First-principles data

| compound | space group | system | theory | remark | result |
|---|---|---|---|---|---|
| cubic PbPtYLi | F-43m, No. 216 | with the lattice vectors of LiYPtSn | DFT-PBEsol | without LO-TO splitting | top optical phonon 329 cm-1 |
| cubic ZnIrTiY | F-43m, No. 216 | - | LAK | - | energy of formation -0.50 eV/atom |
| orthorhombic Ir2Mo | Cmcm, No. 63 | - | DFT-r2SCAN | - | density 18.32 g/cm³; mean distance to the nearest neighbour 2.707 Å; lattice constant a 2.761 Å; lattice constant b 14.37 Å; lattice constant c 4.388 Å; mean distance from the Ir site to its 12 nearest neighbours 2.739 Å |
| monoclinic ordered CsAlSe0.5S1.5 | Pm, No. 6 | - | DFT-PBEsol | - | energy of formation -1.30 eV/atom |
| tetragonal Ag8Cr | I4/mmm, No. 139 | - | MACE-MPA-0 (machine-learned potential) | - | shear modulus (Hill average) 29.16 GPa; Young's modulus (Hill average) 78.70 GPa; elastic constant C11 135.7 GPa; elastic constant C12 49.68 GPa; elastic constant C13 76.85 GPa; elastic constant C33 107.1 GPa |
| monoclinic Hg2SbPO4I2 | Pm, No. 6 | - | DFT (LDA) | doubtful: the cell and its end members may not have kept one structure | energy of mixing from HgSbO2I and HgPO2I in the P21/m structure 17.36 meV/atom |
| monoclinic Sn3Ca2O8 | C2/m, No. 12 | uniaxial [010] strain of -2% | DFT-r2SCAN | - | static permittivity 8.9 |
| rhombohedral Sr2KO6I | R-3, No. 148 | (11-20) biaxial strain, ε∥ = +1.5%, ε⊥ = 0 | DFT-PBEsol | - | static permittivity 10.3 |